Formula; Symmetry; Method; Theoretical Eg^dir [eV]
HgCdO2; P63/mmc; rVV10; 0.171
Ge6Se5Te; C2/m; HISS+SOC; 0.406
In2CF2; P-3m1; DFT-HSE06; 0.411
Ga5InP6; P-4m2; DFT-HSE06; 2.213